wurtzite-type AlN with calcium substituted on 8.33% and silicon on 8.33% of the cation sites, (0001) film under 0% biaxial strain, one quasirandom Al<sub>40</sub>Ca<sub>4</sub>Si<sub>4</sub>N<sub>48</sub> supercell, lowest of the unconstrained polarization-reversal paths found, 48 f.u. reversed by PBEsol (remark: not checked against measurements) → ferroelectric switching barrier 76.6 meV per formula unit
diamond cubic Si (space group Fd-3m, cubic), pair made of a carbon interstitial and a gallium substitutional, charge 0, spin 1/2, about C2v symmetry, nucleus: Si with 1 C at 1.82 Å and 3 Si at 2.33 to 2.46 Å, 1.82 Å from the atom with the most spin, mean of 2 alike by DD-PBE0 on HSE06 geometries → Voronoi spin population of the atom 0.016 electrons
zincite (ZnO), copper at the zinc position, charge 0, spin 1/2, about Cs symmetry, nucleus: Zn with 4 O at 1.97 Å, 3.23 Å from the atom with the most spin by DD-PBE0 on HSE06 geometries (remark: its structure isn't quite that of the measured centre; the isotropic part lacks core polarization) → isotropic part of the zinc-67 hyperfine coupling 0.69 MHz, b(⁶⁷Zn) (hyperfine convention A∥ = a + 2b) 0.32 MHz
formation of [IrCl6]³⁻ and H2O from [IrCl5(H2O)]²⁻ and Cl⁻ in aqueous solution by PBE0-D3(BJ)/SMD//B3LYP-D4 with 12 explicit outer waters (remark: the same calculation in ωB97M-V/SMD missed its lab check; the method's mean absolute error on like measurements is 2.2 log units) → log10 of the stability constant at 25 °C -6.4
Cu adatom on Al-terminated D513 Cu2Al3(0001), most stable of the surface-atom displacements tried in the original surface cell by r²SCAN + transition-state theory with r²SCAN vibrations (remark: this method missed its lab check on pure metals' adatoms; this form of the face wouldn't be stable in equilibrium) → decimal logarithm of the defect diffusivity in cm²/s at 300 °C -12.6
parallel-aligned GaS homobilayer halfway along the AbbA BccB to AbbA CaaC switching pathway, planes listed from the bottom, A/B/C for anions, doped via symmetric top and back gates, Fermi-Dirac smearing of 300 K, atomic coordinates frozen by rev-vdW-DF2 (remark: not checked against measurements) → electronic free energy relative to AbbA BccB stacking with 3×10¹³ electrons per cm² 13.34 meV per unit cell
nitrided SiO<sub>2</sub> film on the polar 4H-SiC surfaces, C atom (bonded to 4 Si at 1.74 to 1.85 Å; 2.2 Å from the defect's centre; 1.8 Å into the 4H-SiC from the interface at the Si face (0001) of 4H-SiC) at a C dangling bond (backed by three Si, a C adatom over a second-layer C) (charge 0; spin moment 1 μB; 0.4 Å into the amorphous SiO2 from the interface at the Si face (0001) of 4H-SiC) in a stack by HSE06 ΔSCF (remark: atoms' shifts narrowly missed their lab check; one small model of the interface; the mean of any spin-split line) → C 1s XPS peak shift toward higher binding energy relative to the mean line inside defect-free 4H-SiC -1.07 eV
CH3CH2O adsorbed on Ru(0001) precovered with 1.9 (EtCp) per nm², 1.59 nm² cell by RPBE//rev-vdW-DF2 (remark: the same calculation in rev-vdW-DF2 missed its lab check on clean surfaces; the clean surface's cell may differ in width) → adsorption energy difference from the bare surface (positive if weaker) 0.24 eV
solid CuCl (space group F-43m), etch reaction CuCl(s) + CNCH3(g) → CuCl(CNCH3)(g) by rev-vdW-DF2//r²SCAN+rVV10 (remark: only r2SCAN+rVV10 has a lab check's verdict) → net reaction energy per atom removed -0.31 eV
R-type WS<sub>2</sub>/MoS<sub>2</sub> heterobilayer (WS<sub>2</sub> on top) with AbA BcB stacking, sites lettered from the bottom, anions in capitals, strained to a common lattice, doped by two symmetric gates, carriers at 300 K, atoms held fixed, steps are vacuum above minus below, each extrapolated to the plane midway between the outermost atoms by rev-vdW-DF2 with spin-orbit coupling (remark: the same calculation in r2SCAN+rVV10 missed its lab check) → potential step ΔV at 3×10¹³ cm⁻² electron doping 107.1 mV
zinc-blende ZnSe (space group F-43m), interstitial Ru by r²SCAN with HSE06 band edges (remark: a lower state may be missing) → highest thermodynamically stable charge state 2 e, lower limit of the stable charge states 0.00 e
gaseous BOF2⁻, anion of: difluorooxoboron by ωB97M-V//ωB97X-D3(BJ) → lowest-energy spin multiplicity 1
amorphous SiO<sub>2</sub>/monolayer MoS<sub>2</sub> stack, Si atom (bonded to 4 O at 1.60 to 1.69 Å; 1.7 Å from the defect's centre; 1.8 Å into the amorphous SiO2 from the interface) at an O dangling bond (backed by one Si) (charge +1; 0.3 Å into the amorphous SiO2 from the interface) in a stack by r²SCAN ΔSCF on HSE06+D3(BJ) geometries (remark: atoms' shifts narrowly missed their lab check; one small model of the interface; atoms move off their sites; the frozen core made Si's shifts 12% too large in test molecules) → E<sub>B</sub> − ⟨E<sub>B</sub>⟩ for Si 2p (average taken inside the amorphous SiO<sub>2</sub> without the defect) 0.64 eV
reduced-density amorphous InGaZnO<sub>4</sub> (ρ = 5.53 g cm⁻³), O atom (bonded to 4 In; to 3 In without the defect; 3.69 Å from the defect) at an O vacancy (charge 0; the missing O was bonded to 3 In; nearest metals In at 1.8 Å, In at 2.3 Å, In at 2.3 Å, Ga at 3.6 Å and Zn at 3.6 Å) by HSE06 on r²SCAN geometries (remark: such values missed their lab check; a learned potential made the glass) → ¹⁷O QCC (C_Q) 4.04 MHz
wurtzite-type AlN with lutetium substituted on 8.33% of the cation sites, (0001) layer biaxially strained by -1%, one Al<sub>44</sub>Lu<sub>4</sub>N<sub>48</sub> quasirandom cell, no configurational averaging by PBEsol (remark: the same calculation in r2SCAN+rVV10 missed its lab check) → high-frequency dielectric constant perpendicular to the c axis 4.78, high-frequency dielectric constant parallel to the c axis 5.02
palladium thallium arsenide Pd<sub>5</sub>TlAs (space group P4/mmm, tetragonal), at the r2SCAN equilibrium geometry by r²SCAN + Boltzmann transport with a constant relaxation time (remark: this method missed its lab check on Hall coefficients for a constant mean free path; a component's sign depends on the scattering that is assumed) → ordinary Hall coefficient for B ∥ a and ω<sub>cτ</sub> ≪ 1 at 295 K (R<sub>H</sub> < 0 for electrons) 2.83 ×10⁻¹⁰ m³/C, 295 K low-field ordinary Hall coefficient (B along c, electrons negative, holes positive) 4.38 ×10⁻¹⁰ m³/C, ordinary R<sub>H</sub> at 295 K (low-field limit, directional average, negative if electron-like) 3.34 ×10⁻¹⁰ m³/C
gaseous Mo(CO)3(PF3), name: tricarbonyl(trifluorophosphine)molybdenum by ωB97M-V//ωB97X-D3(BJ) → Mo 4d contribution to the hole orbital after ionisation without geometry relaxation 69 %, O 2p contribution to the hole orbital after ionisation without geometry relaxation 19 %, C 2p contribution to the hole orbital after ionisation without geometry relaxation 9 %, rms radius of the orbital vacated by ionization without geometry relaxation 1.7 Å
amorphous oxide with a metal composition of In:Ga:Zn = 2:2:1, Ga atom (with a share of the trapped electrons; neighbours O at 1.92, 1.95 and 2.05 Å; nearest metal In at 2.72 Å; 3.22 Å from the defect) at interstitial H (charge -1; as a hydroxyl; nearest metals Zn at 2.6 Å, In at 2.7 Å, In at 2.8 Å, In at 3.0 Å and Ga at 3.2 Å) by r2SCAN (remark: not checked against measurements; a learned potential made the glass; metals trap two of the electrons, and in HSE06 such forms are almost never as stable as charge +1; includes a lasting rearrangement of the glass; without the cell's charged background, about 0.2 eV higher per unit of positive charge; with the core hole its sign may differ) → initial-state Ga 1s binding energy relative to the average for gallium in the defect-free film -0.02 eV, initial-state Ga 1s core-level binding energy shift relative to the same atom in the defect-free structure -0.43 eV
the aqueous cleavage of the Si-O bond of Si(OH)3-OSiH3 (a cluster model of SiO2) by acid hydrolysis with H3O⁺, 3 further explicit waters, etchant at 1 mol/L, associative path by ωB97M-V/SMD//B3LYP-D4 (remark: this method missed its lab check; probably too high, as the hydronium must stay beside the bond) → Gibbs free energy of activation ΔG‡ at 25 °C for the greatest climb from the reactants or any previously reached minimum 85.4 kJ/mol, log10 of the Eyring rate constant per bond (s⁻¹) at 25 °C and 1 M etchant -2.2, log_10 of the per-bond second-order Eyring rate constant (M⁻¹ s⁻¹) at 25 °C in the dilute limit -2.2
RuH<sub>2</sub>(PF<sub>3</sub>)_ads → RuH(PF<sub>3</sub>)_ads + H_ads step on the Ru/Si-terminated surface of CsCl-type RuSi(110) by rev-vdW-DF2 (remark: this method puts whole depositions too far uphill) → reaction energy at infinite separation of the adsorbed species 0.20 eV
the gas-phase dissociative ionization e⁻ + AsF → As⁺ + F + 2 e⁻ by ωB97M-V//ωB97X-D3(BJ) (remark: not checked against measurements; an atom's spin-orbit lowering may be too small) → minimum energy thermochemically required for the reaction at 0 K 13.84 eV
amorphous oxide with a metal composition of In:Ga:Zn = 1:3:6, O vacancy holding one H (charge 0; as H on metal; the missing O was bonded to 2 Ga and 1 Zn; nearest metals Ga at 1.8 Å, Zn at 2.0 Å, Ga at 2.4 Å, Zn at 2.5 Å and Zn at 3.1 Å) by LAK on r²SCAN geometries (remark: not checked against measurements; a learned potential made the glass; it may ionize in a larger cell; this form is never the stable one in HSE06) → rms EPR linewidth ΔB<sub>rms</sub> (whole pattern, In, Ga and H hyperfine structure) 43.1 mT, standard deviation of the full EPR spectrum due to In, Ga and H hyperfine splittings excluding the largest-contributing nucleus 3.0 mT, effective fraction of the ~150-atom cell over which the spin is delocalised (participation ratio) 0.053
freestanding β-phase ZrNCl monolayer with one Zr atom replaced by Re by r²SCAN+rVV10 + spin-orbit coupling (remark: depends on the cell's size; such values missed their lab check) → transition level ε(1+/0) measured from the VBM 1.75 eV, transition level ε(1+/0) measured down from the CBM 0.44 eV, vacuum-referenced (+1/0) charge transition level -5.19 eV, transition level ε(0/1-) measured from the VBM 2.31 eV, transition level ε(0/1-) measured down from the CBM -0.12 eV, vacuum-referenced (0/-1) charge transition level -4.64 eV
B1 MgO, phosphorus at the oxygen position, spin magnetic moments of 1 and 2 μB in charge states +2 and +1, respectively by HISS + one-dimensional multiphonon theory with HSE06 coupling (remark: one charge is never the lowest (negative U); a lower electronic state was found; one vibration describes it poorly; such values missed their lab check badly, and real capture can be far faster) → σ<sub>p</sub>(T = 300 K) for direct multiphonon capture of a hole at a defect of charge +1 1.6e-17 cm²